First-principles data

α-aluminum oxide (No. 167), Ta replacing Al, charge -1, spin 3/2, about C3 symmetry, nucleus: Ta with 6 O at 2.11 to 2.16 Å, part of the defect and with the most spin; DD-PBE0 on HSE06 geometries (remark: transition-metal guests' couplings missed their lab check; much of the isotropic part may be the PAW potential's error; the PAW potential made test molecules' isotropic parts too large; the orbital term is left out, and may be large; the isotropic part lacks core polarization); isotropic ¹⁸¹Ta hyperfine coupling a: -567 MHz